## monoclinic Y3PSbAs (C2/m)
r²SCAN+D3(BJ) results
remark: doubtful: it includes the strain energy of another functional's geometry
ΔH_mix relative to Y3PSb2 (P-3m1) and Y3PAs2 (P-3m1): 24.43 meV atom⁻¹